Simulation summary

We ran RPBE on a single Cu adatom at an A step (with a square microfacet) of Cu(111) (remark: the same calculation in r2SCAN+rVV10 missed its lab check on metal adatoms) and found that its ΔE<sub>ads</sub> at the bottom of the step, from the free atom (negative for exothermic adsorption) is -2.805 eV.